Computed values

compound & space group & system & theory & remark & E$_{f}$ [eV atom⁻¹] \\
\hline
Ti$_{5}$Te$_{4}$ & No. 87 & - & PBEsol & - & -0.7 \\
Sr$_{2}$Bi$_{2}$O$_{7}$ & No. 74 & - & SevenNet-0 (machine-learned potential) & - & -1.7 \\
MoMnAs & No. 129 & - & PBEsol & not the ground state & 0.0 \\
ordered HgMnSe$_{0.5}$Te$_{1.5}$ & No. 156 & - & PET-OMat-S (machine-learned potential) & - & -0.1 \\
ordered In$_{0.8}$Ga$_{0.2}$Sb$_{0.8}$As$_{0.2}$ & No. 119 & - & MACE-MPA-0 (machine-learned potential) & - & -0.1 \\
Mg$_{3}$SnSeTe$_{3}$ & No. 160 & - & PBEsol & - & -0.7 \\
Cs3TeO4F & I4/mcm & - & SCAN & doubtful: it includes the strain energy of another functional's geometry & -1.9 \\
ordered CuBTe$_{0.25}$S$_{0.25}$Se$_{1.5}$ & No. 1 & - & BEEF-vdW & - & -0.1 \\
ordered Ge$_{0.75}$Sn$_{0.25}$Se$_{0.5}$Te$_{0.5}$ & No. 99 & - & MS0 & doubtful: it includes the strain energy of another functional's geometry & -0.1 \\
KIrS$_{2}$ & No. 164 & - & TM & - & -0.8 \\
Zr$_{6}$FeNi & No. 139 & - & r²SCAN & - & -0.1 \\
F6 Na2 U1 & Immm, orthorhombic & - & r²SCAN & - & -3.6 \\
Hf2Ti3N5 & I4/mmm & - & vdW-DF & doubtful: it includes the strain energy of another functional's geometry & -1.9 \\
PtNi$_{3}$ & No. 139 & ferromagnetic & r²SCAN & - & -0.1 \\
MgAg$_{5}$ & No. 189 & - & OFR2 & - & -0.1 \\
Pt7Al3 & C2/m & - & LDA & doubtful: it includes the strain energy of another functional's geometry & -0.8 \\